Relaxed structures from a DFT study of the reaction SiHMe3 → SiMe3* + H* (dissociative adsorption) on bare Co(0001)

They can include metastable forms and reference structures, such as a clean host or a free molecule. Learned potentials proposed many of the starting structures, and made any amorphous part.

A slab (C3Co64H10Si, net moment 114.6 μB), relaxed in r2SCAN+rVV10 with the first 32 atoms held:
78
Lattice="9.8533 0 0 -4.9267 8.5332 0 0 0 25" pbc="T T F"
Co 0 1.422 6
Co 2.463 1.422 6
Co 4.927 1.422 6
Co 7.39 1.422 6
Co -1.232 3.555 6
Co 1.232 3.555 6
Co 3.695 3.555 6
Co 6.158 3.555 6
Co -2.463 5.689 6
Co 0 5.689 6
Co 2.463 5.689 6
Co 4.927 5.689 6
Co -3.695 7.822 6
Co -1.232 7.822 6
Co 1.232 7.822 6
Co 3.695 7.822 6
Co 1.232 0.711 8.001
Co 3.695 0.711 8.001
Co 6.158 0.711 8.001
Co 8.622 0.711 8.001
Co 0 2.844 8.001
Co 2.463 2.844 8.001
Co 4.927 2.844 8.001
Co 7.39 2.844 8.001
Co -1.232 4.978 8.001
Co 1.232 4.978 8.001
Co 3.695 4.978 8.001
Co 6.158 4.978 8.001
Co -2.463 7.111 8.001
Co 0 7.111 8.001
Co 2.463 7.111 8.001
Co 4.927 7.111 8.001
Co 0 1.422 10.061
Co 2.458 1.419 10.064
Co 4.92 1.421 10.057
Co 7.39 1.422 10.056
Co -1.234 3.566 10.067
Co 1.23 3.557 10.052
Co 3.695 3.555 10.057
Co 6.157 3.562 10.057
Co -2.462 5.695 10.092
Co -0.007 5.693 10.08
Co 2.461 5.688 10.051
Co 4.927 5.694 10.062
Co -3.687 7.817 10.07
Co -1.236 7.818 10.091
Co 1.222 7.819 10.066
Co 3.695 7.821 10.059
Co 1.231 0.717 12.009
Co 3.704 0.729 11.989
Co 6.159 0.705 11.971
Co 8.609 0.715 11.985
Co -0.001 2.84 11.965
Co 2.462 2.839 11.975
Co 4.927 2.844 11.983
Co 7.396 2.848 11.972
Co -1.232 4.992 12.048
Co 1.249 4.968 11.971
Co 3.7 4.98 11.974
Co 6.149 4.962 11.989
Co -0.012 7.106 12.045
Co 2.465 7.112 11.963
Co 4.922 7.108 12.008
Co -2.446 7.102 12.096
H -3.763 7.858 13.011
Si -1.056 6.331 14.248
H 1.435 6.759 14.639
H -1.82 3.948 14.737
H -0.052 4.027 14.671
H 0.517 8.269 14.748
C -0.952 4.571 14.964
C 0.485 7.197 14.954
H -3.43 6.639 15.065
H -2.57 8.184 15.065
C -2.464 7.113 15.242
H 0.398 7.068 16.042
H -0.921 4.716 16.053
H -2.196 6.964 16.295

A slab (C3Co64H10Si, net moment 114.5 μB), relaxed in r2SCAN+rVV10 with the first 32 atoms held:
78
Lattice="9.8533 0 0 -4.9267 8.5332 0 0 0 25" pbc="T T F"
Co 0 1.422 6
Co 2.463 1.422 6
Co 4.927 1.422 6
Co 7.39 1.422 6
Co -1.232 3.555 6
Co 1.232 3.555 6
Co 3.695 3.555 6
Co 6.158 3.555 6
Co -2.463 5.689 6
Co 0 5.689 6
Co 2.463 5.689 6
Co 4.927 5.689 6
Co -3.695 7.822 6
Co -1.232 7.822 6
Co 1.232 7.822 6
Co 3.695 7.822 6
Co 1.232 0.711 8.001
Co 3.695 0.711 8.001
Co 6.158 0.711 8.001
Co 8.622 0.711 8.001
Co 0 2.844 8.001
Co 2.463 2.844 8.001
Co 4.927 2.844 8.001
Co 7.39 2.844 8.001
Co -1.232 4.978 8.001
Co 1.232 4.978 8.001
Co 3.695 4.978 8.001
Co 6.158 4.978 8.001
Co -2.463 7.111 8.001
Co 0 7.111 8.001
Co 2.463 7.111 8.001
Co 4.927 7.111 8.001
Co -0.001 1.421 10.055
Co 2.464 1.418 10.058
Co 4.922 1.42 10.056
Co 7.389 1.424 10.056
Co -1.233 3.57 10.072
Co 1.23 3.553 10.055
Co 3.695 3.555 10.057
Co 6.157 3.56 10.063
Co -2.46 5.694 10.092
Co -0.007 5.691 10.077
Co 2.463 5.687 10.05
Co 4.926 5.687 10.059
Co -3.69 7.819 10.074
Co -1.237 7.814 10.088
Co 1.226 7.82 10.062
Co 3.696 7.821 10.06
Co 1.229 0.717 11.976
Co 3.693 0.713 11.993
Co 6.16 0.711 11.971
Co 8.621 0.708 11.981
Co -0.002 2.84 11.975
Co 2.465 2.838 11.979
Co 4.926 2.841 11.977
Co 7.387 2.848 11.975
Co -1.217 4.977 12.044
Co 1.246 4.971 11.97
Co 3.683 4.972 11.978
Co 6.14 4.964 12.007
Co -0.009 7.11 12.037
Co 2.463 7.115 11.963
Co 4.923 7.118 12.001
Co -2.444 7.108 12.095
H 6.118 6.391 12.985
Si -1.109 6.73 14.257
H -0.98 4.193 14.558
H 1.386 6.45 14.701
H 0.947 8.166 14.709
H 2.946 0.454 14.914
H -3.308 7.821 14.919
H -2.581 4.823 14.967
C -1.512 5.038 15.006
C 0.603 7.163 14.968
C -2.25 7.953 15.144
H -1.208 5.086 16.06
H 0.465 7.125 16.057
H -2.105 7.793 16.22

A slab (C3Co64H10Si, net moment 114.5 μB), relaxed in r2SCAN+rVV10 with the first 32 atoms held:
78
Lattice="9.8533 0 0 -4.9267 8.5332 0 0 0 25" pbc="T T F"
Co 0 1.422 6
Co 2.463 1.422 6
Co 4.927 1.422 6
Co 7.39 1.422 6
Co -1.232 3.555 6
Co 1.232 3.555 6
Co 3.695 3.555 6
Co 6.158 3.555 6
Co -2.463 5.689 6
Co 0 5.689 6
Co 2.463 5.689 6
Co 4.927 5.689 6
Co -3.695 7.822 6
Co -1.232 7.822 6
Co 1.232 7.822 6
Co 3.695 7.822 6
Co 1.232 0.711 8.001
Co 3.695 0.711 8.001
Co 6.158 0.711 8.001
Co 8.622 0.711 8.001
Co 0 2.844 8.001
Co 2.463 2.844 8.001
Co 4.927 2.844 8.001
Co 7.39 2.844 8.001
Co -1.232 4.978 8.001
Co 1.232 4.978 8.001
Co 3.695 4.978 8.001
Co 6.158 4.978 8.001
Co -2.463 7.111 8.001
Co 0 7.111 8.001
Co 2.463 7.111 8.001
Co 4.927 7.111 8.001
Co 0.003 1.42 10.056
Co 2.468 1.423 10.091
Co 4.918 1.423 10.091
Co 7.383 1.42 10.056
Co -1.234 3.56 10.056
Co 1.236 3.552 10.065
Co 3.693 3.551 10.077
Co 6.149 3.551 10.065
Co -2.465 5.694 10.06
Co -0.002 5.693 10.06
Co 2.463 5.689 10.052
Co 4.924 5.689 10.052
Co -3.693 7.822 10.064
Co -1.234 7.836 10.072
Co 1.226 7.823 10.064
Co 3.693 7.824 10.056
Co 1.212 0.711 11.988
Co 6.176 0.712 11.988
Co 8.621 0.708 11.978
Co 0.003 2.849 11.97
Co 2.474 2.837 12.042
Co 4.914 2.837 12.044
Co 7.383 2.849 11.971
Co -1.234 4.967 11.985
Co 1.227 4.979 11.963
Co 3.695 4.995 11.972
Co 6.161 4.979 11.963
Co -2.468 7.11 12.011
Co 0.003 7.109 12.009
Co 2.457 7.112 11.974
Co 4.931 7.112 11.975
Co 3.695 0.733 12.101
H -1.232 7.748 13.016
Si 3.71 2.357 14.249
H 2.138 4.327 14.636
H 5.248 4.358 14.626
H 1.252 2.799 14.76
H 6.154 2.845 14.773
C 2.208 3.286 14.959
C 5.19 3.32 14.96
H 2.857 0.123 15.075
H 4.625 0.149 15.07
C 3.733 0.75 15.248
H 2.367 3.28 16.045
H 5.023 3.323 16.045
H 3.731 1.059 16.301

A slab (C3Co64H10Si, net moment 114.6 μB), relaxed in r2SCAN+rVV10 with the first 32 atoms held:
78
Lattice="9.8533 0 0 -4.9267 8.5332 0 0 0 25" pbc="T T F"
Co 0 1.422 6
Co 2.463 1.422 6
Co 4.927 1.422 6
Co 7.39 1.422 6
Co -1.232 3.556 6
Co 1.232 3.556 6
Co 3.695 3.556 6
Co 6.158 3.556 6
Co -2.463 5.689 6
Co 0 5.689 6
Co 2.463 5.689 6
Co 4.927 5.689 6
Co -3.695 7.822 6
Co -1.232 7.822 6
Co 1.232 7.822 6
Co 3.695 7.822 6
Co 1.232 0.711 8.001
Co 3.695 0.711 8.001
Co 6.158 0.711 8.001
Co 8.622 0.711 8.001
Co 0 2.844 8.001
Co 2.463 2.844 8.001
Co 4.927 2.844 8.001
Co 7.39 2.844 8.001
Co -1.232 4.978 8.001
Co 1.232 4.978 8.001
Co 3.695 4.978 8.001
Co 6.158 4.978 8.001
Co -2.463 7.111 8.001
Co 0 7.111 8.001
Co 2.463 7.111 8.001
Co 4.927 7.111 8.001
Co 0 1.422 10.059
Co 2.459 1.419 10.063
Co 4.919 1.42 10.057
Co 7.39 1.422 10.055
Co -1.234 3.566 10.067
Co 1.231 3.557 10.051
Co 3.695 3.555 10.056
Co 6.156 3.563 10.056
Co -2.462 5.695 10.092
Co -0.008 5.692 10.081
Co 2.461 5.689 10.052
Co 4.926 5.694 10.062
Co -3.686 7.817 10.069
Co -1.236 7.818 10.092
Co 1.221 7.818 10.068
Co 3.694 7.821 10.059
Co 1.231 0.717 12.008
Co 3.705 0.728 11.991
Co 6.158 0.704 11.972
Co 8.61 0.716 11.982
Co -0.001 2.841 11.964
Co 2.463 2.837 11.975
Co 4.927 2.846 11.981
Co 7.396 2.846 11.97
Co -1.235 4.991 12.047
Co 1.249 4.967 11.971
Co 3.699 4.98 11.974
Co 6.146 4.961 11.987
Co -0.013 7.104 12.048
Co 2.465 7.113 11.965
Co 4.921 7.107 12.007
Co -2.447 7.102 12.098
H -3.762 7.861 13.009
Si -1.092 6.305 14.25
H -1.971 3.956 14.722
H -0.2 3.957 14.687
H 1.404 6.551 14.688
H 0.614 8.134 14.751
C -1.081 4.54 14.963
C 0.489 7.074 14.975
H -3.45 6.708 15.072
H -2.535 8.221 15.058
C -2.467 7.148 15.241
H -1.062 4.686 16.052
H 0.369 6.974 16.063
H -2.2 6.995 16.294

A slab (C3Co64H10Si, net moment 114.4 μB), relaxed in r2SCAN+rVV10 with the first 32 atoms held:
78
Lattice="9.8533 0 0 -4.9267 8.5332 0 0 0 25" pbc="T T F"
Co 0 1.422 6
Co 2.463 1.422 6
Co 4.927 1.422 6
Co 7.39 1.422 6
Co -1.232 3.555 6
Co 1.232 3.555 6
Co 3.695 3.555 6
Co 6.158 3.555 6
Co -2.463 5.689 6
Co 0 5.689 6
Co 2.463 5.689 6
Co 4.927 5.689 6
Co -3.695 7.822 6
Co -1.232 7.822 6
Co 1.232 7.822 6
Co 3.695 7.822 6
Co 1.232 0.711 8.001
Co 3.695 0.711 8.001
Co 6.158 0.711 8.001
Co 8.622 0.711 8.001
Co 0 2.844 8.001
Co 2.463 2.844 8.001
Co 4.927 2.844 8.001
Co 7.39 2.844 8.001
Co -1.232 4.978 8.001
Co 1.232 4.978 8.001
Co 3.695 4.978 8.001
Co 6.158 4.978 8.001
Co -2.463 7.111 8.001
Co 0 7.111 8.001
Co 2.463 7.111 8.001
Co 4.927 7.111 8.001
Co 0.009 1.417 10.07
Co 2.461 1.419 10.076
Co 4.919 1.422 10.062
Co 7.388 1.424 10.056
Co -1.235 3.558 10.055
Co 1.227 3.558 10.055
Co 3.691 3.558 10.051
Co 6.156 3.561 10.061
Co -2.466 5.699 10.076
Co -0.005 5.694 10.058
Co 2.461 5.691 10.058
Co 4.923 5.692 10.059
Co -3.691 7.825 10.091
Co -1.244 7.824 10.089
Co 1.226 7.822 10.055
Co 3.695 7.822 10.063
Co 1.238 0.724 12.041
Co 3.688 0.706 12.036
Co 6.157 0.715 11.97
Co 8.623 0.708 11.973
Co -0.005 2.846 11.973
Co 4.93 2.843 11.964
Co 7.386 2.848 11.981
Co 2.464 2.86 11.972
Co -1.23 4.974 11.976
Co 1.226 4.983 11.978
Co 3.684 4.97 11.978
Co 6.162 4.972 12.003
Co 0 7.108 11.989
Co 2.459 7.113 11.976
Co 4.905 7.103 12.005
Co -2.458 7.131 12.098
H 6.133 6.369 12.985
Si -2.134 8.473 14.254
H 0.676 1.337 14.574
H 5.069 0.99 14.702
H 3.812 2.238 14.676
H -2.281 6.023 14.924
H -0.61 6.596 14.908
C 1.13 0.442 15.01
C 4.029 1.205 14.955
H -4.527 8.166 14.955
C -1.64 6.876 15.144
H 3.923 1.118 16.045
H 1.323 0.66 16.068
H -1.701 7.084 16.22

A slab (C3Co64H10Si, net moment 114.5 μB), relaxed in r2SCAN+rVV10 with the first 32 atoms held:
78
Lattice="9.8533 0 0 -4.9267 8.5332 0 0 0 25" pbc="T T F"
Co 0 1.422 6
Co 2.463 1.422 6
Co 4.927 1.422 6
Co 7.39 1.422 6
Co -1.232 3.555 6
Co 1.232 3.555 6
Co 3.695 3.555 6
Co 6.158 3.555 6
Co -2.463 5.689 6
Co 0 5.689 6
Co 2.463 5.689 6
Co 4.927 5.689 6
Co -3.695 7.822 6
Co -1.232 7.822 6
Co 1.232 7.822 6
Co 3.695 7.822 6
Co 1.232 0.711 8.001
Co 3.695 0.711 8.001
Co 6.158 0.711 8.001
Co 8.622 0.711 8.001
Co 0 2.844 8.001
Co 2.463 2.844 8.001
Co 4.927 2.844 8.001
Co 7.39 2.844 8.001
Co -1.232 4.978 8.001
Co 1.232 4.978 8.001
Co 3.695 4.978 8.001
Co 6.158 4.978 8.001
Co -2.463 7.111 8.001
Co 0 7.111 8.001
Co 2.463 7.111 8.001
Co 4.927 7.111 8.001
Co 0.003 1.421 10.059
Co 2.468 1.417 10.069
Co 4.917 1.419 10.066
Co 7.385 1.422 10.057
Co -1.233 3.562 10.06
Co 1.228 3.555 10.055
Co 3.694 3.559 10.052
Co 6.159 3.56 10.06
Co -2.464 5.699 10.078
Co -0.005 5.699 10.07
Co 2.464 5.689 10.051
Co 4.924 5.689 10.059
Co -3.689 7.82 10.076
Co -1.238 7.821 10.099
Co 1.222 7.82 10.066
Co 3.696 7.824 10.059
Co 1.226 0.724 11.981
Co 6.167 0.719 11.971
Co 8.624 0.708 11.981
Co 0 2.845 11.987
Co 2.465 2.842 11.968
Co 4.931 2.847 11.965
Co 7.388 2.849 11.982
Co -1.224 4.967 11.982
Co 1.23 4.981 11.967
Co 3.684 4.972 11.977
Co 6.16 4.971 12.003
Co 2.466 7.114 11.962
Co 4.921 7.117 12.001
Co 3.695 0.704 12.053
Co -2.453 7.118 12.096
Co -0.006 7.115 12.052
H 6.099 6.366 12.979
Si -1.077 7.909 14.269
H 3.04 1.746 14.735
H 4.809 1.696 14.69
H 0.567 6.017 14.733
H 1.413 7.572 14.682
C 3.915 1.139 14.976
C 0.484 7.079 14.972
H -2.565 6.027 15.063
H -3.448 7.559 15.067
C -2.476 7.098 15.249
H 3.936 1.002 16.066
H 0.378 7.169 16.062
H -2.218 7.245 16.305

A slab (C3Co64H10Si, net moment 114.6 μB), relaxed in r2SCAN+rVV10 with the first 32 atoms held:
78
Lattice="9.8533 0 0 -4.9267 8.5332 0 0 0 25" pbc="T T F"
Co 0 1.422 6
Co 2.463 1.422 6
Co 4.927 1.422 6
Co 7.39 1.422 6
Co -1.232 3.555 6
Co 1.232 3.555 6
Co 3.695 3.555 6
Co 6.158 3.555 6
Co -2.463 5.689 6
Co 0 5.689 6
Co 2.463 5.689 6
Co 4.927 5.689 6
Co -3.695 7.822 6
Co -1.232 7.822 6
Co 1.232 7.822 6
Co 3.695 7.822 6
Co 1.232 0.711 8.001
Co 3.695 0.711 8.001
Co 6.158 0.711 8.001
Co 8.622 0.711 8.001
Co 0 2.844 8.001
Co 2.463 2.844 8.001
Co 4.927 2.844 8.001
Co 7.39 2.844 8.001
Co -1.232 4.978 8.001
Co 1.232 4.978 8.001
Co 3.695 4.978 8.001
Co 6.158 4.978 8.001
Co -2.463 7.111 8.001
Co 0 7.111 8.001
Co 2.463 7.111 8.001
Co 4.927 7.111 8.001
Co -0.001 1.421 10.055
Co 2.466 1.423 10.06
Co 4.923 1.421 10.057
Co 7.386 1.425 10.059
Co -1.235 3.57 10.071
Co 1.23 3.556 10.051
Co 3.691 3.558 10.051
Co 6.157 3.561 10.06
Co -2.463 5.695 10.098
Co -0.011 5.691 10.081
Co 2.461 5.692 10.053
Co 4.931 5.686 10.065
Co -3.688 7.819 10.078
Co -1.242 7.817 10.07
Co 1.225 7.821 10.065
Co 3.698 7.82 10.061
Co 1.223 0.717 11.975
Co 3.692 0.718 12.007
Co 6.166 0.72 11.984
Co 8.623 0.708 11.985
Co 0.002 2.844 11.97
Co 2.463 2.843 11.972
Co 4.924 2.844 11.961
Co 7.382 2.837 11.974
Co 1.228 4.982 11.968
Co 3.694 4.979 11.969
Co 6.159 4.985 12.039
Co 0.016 7.119 12.012
Co 2.46 7.109 11.98
Co 4.926 7.111 11.982
Co -1.239 4.963 12.057
Co -2.473 7.101 12.106
H -1.184 7.868 13.028
Si -2.732 5.619 14.277
H -0.584 4.278 14.616
H 6.243 3.292 14.745
H 4.906 4.45 14.725
H -0.32 6.004 14.9
H 5.544 7.452 14.931
H -2.662 8.09 14.901
C 5.952 4.312 15.002
C -1.038 5.19 15.012
C -3.264 7.215 15.145
H 6.031 4.428 16.092
H -1.209 5.029 16.085
H -3.169 7.026 16.222

A slab (C3Co64H10Si, net moment 114.5 μB), relaxed in r2SCAN+rVV10 with the first 32 atoms held:
78
Lattice="9.8533 0 0 -4.9267 8.5332 0 0 0 25" pbc="T T F"
Co 0 1.422 6
Co 2.463 1.422 6
Co 4.927 1.422 6
Co 7.39 1.422 6
Co -1.232 3.556 6
Co 1.232 3.556 6
Co 3.695 3.556 6
Co 6.158 3.556 6
Co -2.463 5.689 6
Co 0 5.689 6
Co 2.463 5.689 6
Co 4.927 5.689 6
Co -3.695 7.822 6
Co -1.232 7.822 6
Co 1.232 7.822 6
Co 3.695 7.822 6
Co 1.232 0.711 8.001
Co 3.695 0.711 8.001
Co 6.158 0.711 8.001
Co 8.622 0.711 8.001
Co 0 2.844 8.001
Co 2.463 2.844 8.001
Co 4.927 2.844 8.001
Co 7.39 2.844 8.001
Co -1.232 4.978 8.001
Co 1.232 4.978 8.001
Co 3.695 4.978 8.001
Co 6.158 4.978 8.001
Co -2.463 7.111 8.001
Co 0 7.111 8.001
Co 2.463 7.111 8.001
Co 4.927 7.111 8.001
Co 0.003 1.424 10.079
Co 2.456 1.424 10.08
Co 4.923 1.422 10.055
Co 7.389 1.422 10.055
Co -1.228 3.552 10.065
Co 1.23 3.551 10.078
Co 3.685 3.551 10.067
Co 6.155 3.562 10.065
Co -2.467 5.69 10.062
Co -0.002 5.689 10.052
Co 2.461 5.69 10.052
Co 4.924 5.689 10.061
Co -3.697 7.835 10.079
Co -1.24 7.821 10.064
Co 1.229 7.824 10.059
Co 3.697 7.822 10.063
Co 3.704 0.701 11.978
Co 6.157 0.713 11.983
Co 8.609 0.702 11.978
Co 0.004 2.841 12.039
Co 2.456 2.842 12.042
Co 4.926 2.849 11.971
Co 7.388 2.849 11.97
Co -1.224 4.971 11.967
Co 1.23 4.997 11.976
Co 3.685 4.971 11.97
Co 6.156 4.973 12.021
Co -2.463 7.112 12.009
Co -0.007 7.112 11.978
Co 2.467 7.113 11.977
Co 4.923 7.112 12.006
Co 1.23 0.736 12.056
H 6.158 6.397 12.999
Si 1.227 2.187 14.196
H -1.224 2.592 14.747
H 3.678 2.594 14.745
H -0.335 4.123 14.734
H 2.785 4.123 14.742
H -4.586 8.415 14.796
H -2.818 8.413 14.796
C 1.225 0.479 15.024
C -0.267 3.062 14.981
C 2.72 3.061 14.983
H 1.226 0.687 16.102
H -0.106 2.978 16.064
H 2.563 2.97 16.066
